Simulation summary

formula, symmetry, theory, "computed Eg,dir − Eg (G0W0, no excitonic effects) [eV]"
ZnMg₂S₃, Cmc2₁, G₀W₀@r2SCAN, 0.00